Calculated properties

ordered Ga0.875Al0.125N (space group P3m1, No. 156) by SG4 => calculated widest gap near the Fermi level 2.050 eV, calculated gap between filled and empty levels 2.050 eV
Cd2Hg2SeTe3 (space group Pmm2), neutral Te vacancy (site 2 of 2), 32-atom cell by HSE06 => calculated widest gap near the Fermi level 1.266 eV, calculated gap between filled and empty levels 1.266 eV